Computed values

Compound	Symmetry	Case	Method	Remark	Result
Mn substituting for Al at the coincidence interface of NiAl(110) with O-terminated α-quartz SiO2(0001)	-	most stable site, one solute atom per 1.74 nm², matched at 15:8 surface cells, rotated by 30°, SiO2 strained by 2.9% and 0.8%	DFT (r2SCAN)	an idealized interface, with no sites tried inside the SiO2; the partner has distorted	distance from the Mn solute to the nearest O atom 2.11 Å; distance from the Mn solute to the nearest Ni atom 2.64 Å; distance from the Mn solute to the nearest Al atom 2.80 Å; q$_{Bader}$ of the Mn solute 1.02 e; magnetic moment of the Mn solute (Hirshfeld) 4.14 μ_B; Voronoi atomic volume of segregated Mn 15.0 Å³
a-SiO$_2$ functionalized with OH at 4.1 groups/nm²	-	C atom (in a molecule with no bond to the surface; bonded to 2 H and 2 C; one of 2 alike) of intact adsorbed BuPO3H2, θ = 0.69 nm⁻²	r2SCAN ΔSCF on r2SCAN+rVV10 geometries	its lab check passed, but had no case like this; one small patch, and a learned potential made the glass; the surface is metastable, as it has a lower form	carbon 1s ionisation energy referred to the adsorbate-free surface's vacuum level after calibration against a single measured line 290.00 eV
BaTiO$_3$(001) thin-film capacitor (polar tetragonal P4mm phase) with Co-terminated CoAl(001) electrodes at zero bias (short circuit)	-	monodomain ferroelectric of 17 cation planes with BaO terminations, CsCl-type CoAl epitaxially strained to it, atomically sharp interfaces	r2SCAN+rVV10	not checked against measurements; sensitive to spin; carriers spilled into the film in r2SCAN+rVV10, so barriers and fields reflect a pinned band edge, not the interface	electric displacement field at the center of the film 24.7 μC/cm²
C15 KBi$_2$	-	r²SCAN geometry	LAK + Boltzmann transport with a constant mean free path	the same calculation in r2SCAN missed its lab check; without dispersion, so weakly bound layers or chains may lie too far apart	Hall carrier density at 295 K from the absolute value of the average Hall coefficient 10.4 ×10²² cm⁻³; 295 K Hall mobility per nm of MFP 0.421 cm2/V·s
2H-stacked MoS$_2$ (P63/mmc) in which tantalum substitutes for 2% of the molybdenum atoms (impurity density 3.7×10²⁰ cm⁻³)	-	non-SOC calculation, bulk layered phase, ordered array of charge-neutral dopants, undoped lattice constants from r2SCAN+rVV10	r2SCAN on r2SCAN+rVV10 geometries	the same calculation in HSE06 missed its lab check	optical (conductivity) effective mass of holes in the c direction (undoped host, RBA, same carrier density) 0.913 m₀; Drude optical mass transverse to c for the rigid valence bands of the undoped host with the same number of holes 0.734 m₀
the gas-phase dissociative electron attachment e⁻ + SiEt(OMe) → Si(OMe)⁻ + C2H5	-	-	ωB97M-V//ωB97X-D3(BJ)	not checked against measurements	0 K thermochemical limit for the reaction 2.65 eV
perovskite CaTiO3 with 6 Sn for Ti in 8 formula units	-	one quasi-random cell, stress-free	HSE06 on r2SCAN+rVV10 geometries	not checked against measurements	excess energy over a mechanical mixture of 0.25 perovskite CaTiO$_3$ and 0.75 perovskite CaSnO$_3$ 32.5 meV per formula unit
hydrogenated amorphous silicon carbonitride (SiCN:H) with 21% H (modelled as Si46N32C26H28)	-	reaction Si-N + H2O → Si-OH + H-N of one molecule with one Si-N bond, at the bond with the lowest transition state found	rev-vdW-DF2 on r2SCAN+rVV10 geometries	barely checked against measurements; the glass is a bond-switching model; this glass's gap and easiest reactions may be those of defects; probably about 0.2 eV too low, to judge by coupled cluster on molecules	activation energy relative to the molecule's lowest-energy state next to the bond 0.54 eV
gas-phase reaction SeHEt → Se + C2H6	-	-	ωB97M-V//PBE0-D3(BJ)	not checked against measurements	reaction enthalpy ΔH$_r$ at T = 298 K 147.2 kJ mol⁻¹; reaction free energy at 298 K and 1 bar 117 kJ mol⁻¹; reaction free energy at 500 K and 1 bar 97 kJ mol⁻¹; reaction free energy at 700 K and 1 bar 78 kJ mol⁻¹
oxygen vacancy near the interface between Al$_2$O$_3$ and As-terminated In$_{0.5}$Ga$_{0.5}$As(001)	-	1.0 Å into the amorphous Al2O3 from interface 1, the upper As-terminated (001) face of In0.5Ga0.5As against Al2O3, total charge 0, reaction: the O vacancy + H2 → 2 H on its cations	DFT (r2SCAN)	one path at one site in one model; the products have a lower arrangement; only H's modes are counted; not checked against measurements	zero-point energy correction to the forward activation energy, with hydrogen -0.051 eV; ZPE(TS) − ZPE(initial state), D isotope -0.036 eV; ZPE correction to the reverse activation energy (H) -0.081 eV; zero-point energy correction to the reverse barrier for deuterium -0.057 eV; reaction ZPE change, products minus reactants, with ¹H 0.030 eV; ZPE correction to the reaction energy (D) 0.021 eV
YAl$_3$N$_4$	Cm, no. 8	iron replacing yttrium, chemically ordered alloy	DD-RSH-CAM	a further charge may be stable; this method missed its lab check	q$_{min}$ (lowest stable charge state) -1 e
atomic H adsorbed on β-Si$_3$N$_4$(0001) with 6.0 OH and 6.0 NH per nm²	-	θ = 0.67 nm⁻²	r2SCAN+rVV10	the surface is metastable, as it has a lower form	shortest non-bonded adsorbate H to surface H distance 2.30 Å
monoclinic P21/c phase of ZrO$_2$ with 1.56% uncompensated vacancies on the O sublattice	-	in-plane lattice fixed to that of the (001)-oriented polar phase under -2% biaxial strain, own lowest-energy orientation, Zr$_{32}$O$_{63}$ supercell	r2SCAN+rVV10	-	β 97.8 °; cell volume normalised by the number of cation sites 33.93 Å³; half the trace of the in-plane stress tensor (tensile positive) -9.5 GPa
gas-phase dissociative ionization e⁻ + RhCp(CO)(py) → RhCp(py) + CO⁺ + 2 e⁻	-	py: pyridine	PBE0-D3(BJ)//ωB97X-D3(BJ)	not checked against measurements	0 K thermochemical limit for the reaction 15.47 eV
amorphous InGaZnO_x (In/Ga/Zn molar ratio 1/4/1)	-	O atom (of those within 4 Å) whose 1s level changes most at interstitial H (charge -1)	LAK ΔSCF on r2SCAN geometries	not checked against measurements; a learned potential made the glass; some sites include a lasting rearrangement of the glass; most sites probably have a lower form	1σ of the O 1s CLS (N = 8 sites) 0.51 eV
O$_2$ interstitial in amorphous In-Zn oxide with a cation ratio of In:Zn = 1:2	-	at a site beside a void where it rests at charge 0 as a triplet O2 molecule, with O bonded to In at 2.52 Å, In at 2.55 Å, and O bonded to Zn at 2.49 Å	DD-PBE0	a learned potential made the glass; not checked against measurements, and a related check on crystals missed; one site in one model; includes a lasting rearrangement of the glass	(2−/0) defect level below the bottom of the conduction band 1.05 eV; (2−/−) defect level below the bottom of the conduction band 1.01 eV
B4 ZnO	-	fluorine replacing oxygen, q = +1, n$_{def}$ = 1 × 10²⁰ cm⁻³, no scattering by free carriers	HSE06 (partly with r2SCAN force constants) + T-matrix and Boltzmann transport	the same calculation in r2SCAN missed its lab check on dopants that give free carriers	mode-averaged phonon scattering rate at 1.5 THz due solely to defect-induced mass disorder 0.0015 ns⁻¹; mode-averaged phonon scattering rate at 2 THz due solely to defect-induced mass disorder 0.0045 ns⁻¹; mode-averaged phonon scattering rate at 3 THz due solely to defect-induced mass disorder 0.035 ns⁻¹; mode-averaged phonon scattering rate at 4 THz due solely to defect-induced mass disorder 0.035 ns⁻¹
the aqueous cleavage of the Si-O bond of Si(CH3)2F-OSiH3 (a cluster model of a low-k organosilicate) by HF2⁻	-	3 further explicit waters, etchant at 1 mol/L, associative path	ωB97M-V/C-PCM//B3LYP-D4	this method missed its lab check	free energy of activation ΔG$_{act}$ (25 °C, max. rise from reactants or any prior minimum) 66.3 kJ mol⁻¹; common logarithm of the transition-state theory (TST) rate per bond per second in 1 molar etchant at 25 °C 1.2
an extra Al atom in fluorosilicate glass (SiOF) with 7% F	-	charge +2, Fermi level at mid-gap, mean over cells' lowest sites	DFT (r2SCAN)	not checked against measurements; the glass is a bond-switching model	E$_{sol}$ (ref. bulk Al) 3.18 eV; dissolution energy with respect to a free Al atom -0.40 eV
amorphous In-Ga-Zn oxide (In:Ga:Zn = 1:1:4)	-	In atom (bonded to 5 O; 3.75 Å from the defect) at interstitial H (charge -1; as a hydroxyl; nearest metals Zn at 2.3 Å, In at 2.6 Å, Ga at 2.7 Å, In at 2.8 Å and Ga at 2.8 Å)	DFT (r2SCAN)	not checked against measurements; a learned potential made the glass; it may ionize in a larger cell; metals trap two of the electrons, and in HSE06 such forms are almost never as stable as charge +1; without the cell's charged background, about 0.2 eV higher per unit of positive charge; with the core hole its sign may differ	In 1s binding energy shift without final-state effects, relative to the In average in the defect-free film 0.06 eV; initial-state In 1s core-level shift (CLS) from the same atom's binding energy in the pristine structure 0.04 eV
Pt	Fm-3m, no. 225	freestanding [111]-oriented nanowire, 0.58 nm in diameter,, 12 atoms per unit cell	r2SCAN on rescaled PBEsol geometries	its moments gain little, and may vanish with more k-points	density of states at the Fermi level 0.948 states/(eV atom)
Rh$_3$P$_2$	P-4m2, no. 115	r²SCAN geometry	DFT (PBEsol)	the lattice has imaginary phonons at 295 K in one or more functionals	G/A (ballistic) across (001) 0.552 ×10¹⁵ S/m²; G/A (ballistic) across (100) 0.492 ×10¹⁵ S/m²; G/A (ballistic) across (110) 0.470 ×10¹⁵ S/m²; G/A (ballistic) across (101) 0.483 ×10¹⁵ S/m²; G/A (ballistic) across (111) 0.474 ×10¹⁵ S/m²
CH$_3$O on NiAl(110) with mixed Al/Ni termination	-	lateral cell area: 0.94 nm²	rev-vdW-DF2	not checked against measurements	E$_f$/adsorbate (mean) at 1.1 per nm², gas references CH$_4$, H$_2$O and H$_2$ 0.21 eV; E$_f$/adsorbate (mean) at 3.2 per nm², gas references CH$_4$, H$_2$O and H$_2$ 0.18 eV; E$_f$/adsorbate (mean) at 4.3 per nm², gas references CH$_4$, H$_2$O and H$_2$ 0.15 eV; E$_f$/adsorbate (mean) at 5.3 per nm², gas references CH$_4$, H$_2$O and H$_2$ 0.20 eV; E$_f$/adsorbate (mean) at 6.4 per nm², gas references CH$_4$, H$_2$O and H$_2$ 0.22 eV; E$_f$/adsorbate (mean) at 7.5 per nm², gas references CH$_4$, H$_2$O and H$_2$ 0.24 eV
TS3 of the aqueous Si(NHSiH$_3$)$_2$(OH)-NHSiH$_3$ + H$_3$PO$_4$ reaction (Si–N cleavage, cluster model of SiN_x)	-	3 further explicit waters, etchant at 1 mol/L, associative path; at this point: Si-N breaks	B3LYP-D4/C-PCM	-	d(Si–N) for the bond to the leaving group 2.614 Å; modulus of the imaginary frequency ω$_i$ 98 cm⁻¹